Calculated properties

Nb3B4 (Immm), -3% biaxial strain in the (001) plane, other dimensions held by PET-OMAD-S (machine-learned potential) -> strain energy Es 37.29 meV atom⁻¹, avg. in-plane stress (+ = tension) -20.82 GPa
GeSi2O6 (C222), -3% biaxial strain in the (001) plane by PBEsol -> strain energy Es 9.889 meV atom⁻¹, avg. in-plane stress (+ = tension) -3.423 GPa
diopside (MgCaSi2O6), -2% biaxial strain in the (001) plane by PET-OMat-S (machine-learned potential) -> strain energy Es 6.065 meV atom⁻¹, avg. in-plane stress (+ = tension) -4.502 GPa
AlGa2As3 (Imm2), +1.5% biaxial strain in the (001) plane by PET-OMAD-S (machine-learned potential) -> strain energy Es 3.048 meV atom⁻¹, avg. in-plane stress (+ = tension) 1.405 GPa
PtTe2, isolated sheet, +1% biaxial strain in its plane by PBEsol (remark: doubtful) -> strain energy Es 2.432 meV atom⁻¹
InB2N3, isolated sheet, +3% uniaxial strain in its plane, at right angles to a shortest lattice vector, other dimensions held by PBE -> strain energy Es 17.49 meV atom⁻¹, uniaxial membrane stress (negative in compression) 5.413 N/m
Sn2GeTe3 (P-3m1), -0.8% biaxial strain in the (10-10) plane by PBEsol -> strain energy Es 1.191 meV atom⁻¹, avg. in-plane stress (+ = tension) -0.743 GPa
YErV2O8 (I-4), +1.5% biaxial strain in the (001) plane by MACE-MPA-0+D3(BJ) (machine-learned potential) -> strain energy Es 4.466 meV atom⁻¹, avg. in-plane stress (+ = tension) 3.917 GPa
Al4Ni15Ti (P4/mmm), +1.5% biaxial strain in the (110) plane by PBEsol -> strain energy Es 5.781 meV atom⁻¹, avg. in-plane stress (+ = tension) 5.639 GPa
Sr3Ru2O7 (I4/mmm), -2% uniaxial strain along [100] by MACE-MPA-0 (machine-learned potential) -> strain energy Es 1.970 meV atom⁻¹, uniaxial stress σ (positive in tension) -2.384 GPa
FeCo (Cmmm), +4.5% uniaxial strain along [100], other dimensions held by PET-OMat-S (machine-learned potential) -> strain energy Es 15.96 meV atom⁻¹, uniaxial stress σ (positive in tension) 9.678 GPa
Hg2SSe (Cm), +1.2% biaxial strain in the (001) plane by PBEsol -> strain energy Es 1.272 meV atom⁻¹, avg. in-plane stress (+ = tension) 0.701 GPa
ordered Sc0.25In0.25Al0.5N (I-4), -3% biaxial strain in the (001) plane by optB88-vdW -> strain energy Es 14.08 meV atom⁻¹, avg. in-plane stress (+ = tension) -6.080 GPa
ordered In0.8Al0.2P (R3m), -2% biaxial strain in the (0001) plane by GFN1-xTB (tight binding) -> strain energy Es 8.233 meV atom⁻¹, avg. in-plane stress (+ = tension) -2.606 GPa
Ir3Pt2CoFe2 (Pmm2), -3% biaxial strain in the (010) plane by CHGNet 0.3.0 (machine-learned potential) -> strain energy Es 13.09 meV atom⁻¹, avg. in-plane stress (+ = tension) -5.585 GPa
Sn3TiS4Se4 (Cm), +3% uniaxial strain along [100], other dimensions held by PBEsol -> strain energy Es 4.147 meV atom⁻¹, uniaxial stress σ (positive in tension) 1.914 GPa
ZnCd2Cl6, isolated sheet, +1.2% biaxial strain in its plane by LDA -> strain energy Es 1.055 meV atom⁻¹, average in-plane stress σ2D (+ tensile, − compressive) 0.614 N/m
K6Si2O7 (P21/c), +0.8% uniaxial strain along [010] by PBEsol -> strain energy Es 0.215 meV atom⁻¹, uniaxial stress σ (positive in tension) 0.490 GPa
MnP-type NiSi, +6.75% shear strain between [010] and [100] by PET-MAD-S 1.6 (machine-learned potential) -> strain energy Es 21.51 meV atom⁻¹, shearing stress 8.573 GPa
Pb2ScSbO6 (Imm2), -0.8% biaxial strain in the (100) plane by PET-MAD-S 1.6 (machine-learned potential) -> strain energy Es 1.292 meV atom⁻¹, avg. in-plane stress (+ = tension) -1.942 GPa
cubic BaCl2 (Fm-3m), +0.75% uniaxial strain along [001] by PBE -> strain energy Es 0.210 meV atom⁻¹, uniaxial stress σ (positive in tension) 0.310 GPa
hexagonal CdSe, +1% uniaxial strain along [0001], other dimensions held by PBE -> strain energy Es 0.463 meV atom⁻¹, uniaxial stress σ (positive in tension) 0.724 GPa
Fe5Pt3Ni2 (P4/mmm), +1.5% uniaxial strain along [100] by PET-OMat-S (machine-learned potential) -> strain energy Es 1.495 meV atom⁻¹, uniaxial stress σ (positive in tension) 1.683 GPa
SnPb5Se6 (P2/m), -0.8% biaxial strain in the (010) plane by GFN1-xTB (tight binding) -> strain energy Es 1.847 meV atom⁻¹, avg. in-plane stress (+ = tension) -1.467 GPa
TiBaO3 (Amm2), +2% biaxial strain in the (010) plane by PBE -> strain energy Es 8.618 meV atom⁻¹, avg. in-plane stress (+ = tension) 4.757 GPa
Pt3CoGe4 (Pm), +0.75% biaxial strain in the (001) plane by SevenNet-l3i5 (machine-learned potential) -> strain energy Es 0.728 meV atom⁻¹, avg. in-plane stress (+ = tension) 0.943 GPa
ordered Ga0.5Al0.5As0.5Sb0.5 (R3m), -1% uniaxial strain along [0001] by PBEsol -> strain energy Es 0.910 meV atom⁻¹, uniaxial stress σ (positive in tension) -1.089 GPa
HfAl6SrO12 (C2), +1.5% biaxial strain in the (001) plane by PBE -> strain energy Es 1.499 meV atom⁻¹, avg. in-plane stress (+ = tension) 1.544 GPa
PtSnS2Se2 (Pm), +3% biaxial strain in the (001) plane by PBE+D3(BJ) -> strain energy Es 15.70 meV atom⁻¹, avg. in-plane stress (+ = tension) 3.938 GPa
Sn2CuAg5 (Pmm2), +1.2% uniaxial strain along [100] by PET-MAD-S 1.6 (machine-learned potential) -> strain energy Es 0.530 meV atom⁻¹, uniaxial stress σ (positive in tension) 0.782 GPa
WMo3S8 (P-6m2), +1.5% uniaxial strain along [11-20] by PET-OMAD-S+D3(BJ) (machine-learned potential) -> strain energy Es 2.547 meV atom⁻¹, uniaxial stress σ (positive in tension) 3.299 GPa
Ni2PtFe (Pmm2), +1.5% uniaxial strain along [100] by SevenNet-l3i5 (machine-learned potential) -> strain energy Es 1.389 meV atom⁻¹, uniaxial stress σ (positive in tension) 2.412 GPa